Simulation summary

| crystal | space group | case | theory | remark | result |
|---|---|---|---|---|---|
| Sc4SnGeSe2 | P2/m | - | DFT-LDA | - | density of states within about 0.2 eV of the Fermi level 0.321 states/eV per atom |
| MnPt₂Ni₃ | Pmmm, no. 47 | under an applied pressure of 4 GPa | r2SCAN meta-GGA | - | density of states within about 0.2 eV of the Fermi level 0.783 states/eV per atom; spin polarisation near the Fermi level -42.43 %; largest spin moment on one atom 3.612 μB |
| Ba₃BiO | Pm-3m, no. 221 | - | DFT (PBEsol) | - | density of states within about 0.2 eV of the Fermi level 0.513 states/eV per atom |
| ScPd₅As | P4/mmm, no. 123 | - | DFT (PBEsol) | - | density of states within about 0.2 eV of the Fermi level 0.228 states/eV per atom; shear modulus (Hill average) 66.98 GPa; Young's modulus (Hill average) 177.6 GPa; elastic constant C11 240.6 GPa; elastic constant C12 141.8 GPa; elastic constant C13 128.6 GPa |
| CrCu2Pd | Fm-3m | - | r2SCAN meta-GGA | not the ground state | density of states within about 0.2 eV of the Fermi level 0.607 states/eV per atom; mean Fermi velocity 3.884 10⁵ m/s; spin polarisation near the Fermi level 43.46 %; shear modulus (Hill average) 33.83 GPa; Young's modulus (Hill average) 94.06 GPa; elastic constant C11 147.1 GPa |
| TiMo₃ | Fm-3m, no. 225 | (111) biaxial strain, ε = +1% | DFT-LDA | - | density of states within about 0.2 eV of the Fermi level 0.814 states/eV per atom; mean Fermi velocity 5.554 10⁵ m/s |
| Sr₂In₆Ga | P-3m1, no. 164 | - | HSE06 hybrid DFT | doubtful | density of states within about 0.2 eV of the Fermi level 0.347 states/eV per atom |
| FeMn | Pmma, no. 51 | - | LDA (VWN) | doubtful | density of states within about 0.2 eV of the Fermi level 1.173 states/eV per atom; mean Fermi velocity 3.114 10⁵ m/s |
| Mg₆MnAs₂ | P-62m, no. 189 | +0.75% uniaxial deformation along [0001] | DFT-LDA | - | density of states within about 0.2 eV of the Fermi level 0.655 states/eV per atom; spin polarisation near the Fermi level -47.59 %; largest spin moment on one atom 3.241 μB |
| YLu₂Au₃ | P4/mmm, no. 123 | - | LAK | - | density of states within about 0.2 eV of the Fermi level 0.490 states/eV per atom |
| PbSnZnTe₃ | I4mm, no. 107 | - | r2SCAN+SOC | - | density of states within about 0.2 eV of the Fermi level 0.140 states/eV per atom |
| Si₃Mo₂C₂N₃ | R3m, no. 160 | under an applied pressure of 16 GPa | DFT (PBEsol) | - | density of states within about 0.2 eV of the Fermi level 0.220 states/eV per atom |
| ZrAgSi₂ | P4/nmm, no. 129 | - | HSE06 hybrid DFT | - | density of states within about 0.2 eV of the Fermi level 0.400 states/eV per atom; shear modulus (Hill average) 77.27 GPa; Young's modulus (Hill average) 192.8 GPa; elastic constant C11 221.0 GPa; elastic constant C12 115.4 GPa; elastic constant C13 77.89 GPa |
| HfW2Sn | P21/m | - | TM | - | density of states within about 0.2 eV of the Fermi level 0.518 states/eV per atom |
| Ta₂MnNi | P4/mmm, no. 123 | - | SOGGA | - | density of states within about 0.2 eV of the Fermi level 0.921 states/eV per atom; mean Fermi velocity 3.247 10⁵ m/s |
| Ti₂CrMo | P4/mmm, no. 123 | - | rev-vdW-DF2+SOC | - | density of states within about 0.2 eV of the Fermi level 1.389 states/eV per atom; largest spin moment on one atom 1.918 μB; largest orbital moment on one atom, in size 0.015 μB |
| Ti₅MnRh₄ | P4/mmm, no. 123 | - | r2SCAN+rVV10 | - | density of states within about 0.2 eV of the Fermi level 0.660 states/eV per atom |
| TlFeSe₂ | C2/m, no. 12 | -3% uniaxial deformation along [010], cell otherwise fixed | DFT-LDA | not the ground state; doubtful | density of states within about 0.2 eV of the Fermi level 0.665 states/eV per atom |
| La₆InGa | P-6m2, no. 187 | - | HLE17 | - | density of states within about 0.2 eV of the Fermi level 2.244 states/eV per atom |
| Pd₅SnTe₂ | I4/mmm, no. 139 | (001) biaxial strain, ε_∥ = +2%, ε_⊥ = 0 | rev-vdW-DF2 | - | density of states within about 0.2 eV of the Fermi level 0.470 states/eV per atom; energy relative to the unstrained cell 7.165 meV/atom; mean in-plane stress, positive in tension 2.458 GPa |
| Pr₂O₂Te | P-3m1, no. 164 | - | MS-B86bl | - | density of states within about 0.2 eV of the Fermi level 1.912 states/eV per atom; spin polarisation near the Fermi level 96.79 %; largest spin moment on one atom 1.921 μB |
| BeSe2 | P63/mmc | at 2 GPa | rMS-RPBEl | - | density of states within about 0.2 eV of the Fermi level 0.132 states/eV per atom; enthalpy relative to the Pnnm structure 75.78 meV/atom |
| Cu3Au-type VIr₃ | - | - | HSE06 hybrid DFT | - | density of states within about 0.2 eV of the Fermi level 0.331 states/eV per atom; mean Fermi velocity 6.841 10⁵ m/s |
| L12 TiPt₃ | - | - | r2SCAN meta-GGA | doubtful | density of states within about 0.2 eV of the Fermi level 0.381 states/eV per atom; mean Fermi velocity 2.673 10⁵ m/s |
| In₂GaPBi₂ | I-4m2, no. 119 | - | DFT-LDA | - | density of states within about 0.2 eV of the Fermi level 0.104 states/eV per atom |
| Co3Ni | P-6m2 | - | AM05 | - | density of states within about 0.2 eV of the Fermi level 0.982 states/eV per atom; mean Fermi velocity 2.996 10⁵ m/s; spin polarisation near the Fermi level -67.08 %; largest spin moment on one atom 1.577 μB |
| TiWCo₅Pt | Pmm2, no. 25 | - | DFT (PBEsol) | - | density of states within about 0.2 eV of the Fermi level 0.891 states/eV per atom; shear modulus (Hill average) 157.6 GPa; Young's modulus (Hill average) 396.7 GPa; Poisson's ratio (Hill average) 0.259; longitudinal speed of sound in a polycrystal 6.160 km/s; transverse speed of sound in a polycrystal 3.515 km/s |
| Co2NiCuAl4 | Amm2 | - | AM05 | - | density of states within about 0.2 eV of the Fermi level 0.499 states/eV per atom |
| BaNiCu2 | R-3m | - | DFT (PBEsol) | - | density of states within about 0.2 eV of the Fermi level 0.565 states/eV per atom; mean Fermi velocity 4.552 10⁵ m/s; shear modulus (Hill average) 24.30 GPa; Young's modulus (Hill average) 64.82 GPa; elastic constant C11 151.7 GPa; elastic constant C12 57.70 GPa |
| BaMnAs | P4/nmm, no. 129 | under an applied pressure of 4.5 GPa | PBEsol+SOC | - | density of states within about 0.2 eV of the Fermi level 0.463 states/eV per atom; largest spin moment on one atom 1.865 μB; largest orbital moment on one atom, in size 0.024 μB |
| RuRh4Ni5 | P3m1 | +2.25% biaxial strain in the (0001) plane | r2SCAN-L | - | density of states within about 0.2 eV of the Fermi level 1.613 states/eV per atom; spin polarisation near the Fermi level -34.59 %; largest spin moment on one atom 0.798 μB |
| Mg4Pt3In | P4/mmm | - | LDA (VWN) | - | density of states within about 0.2 eV of the Fermi level 0.300 states/eV per atom |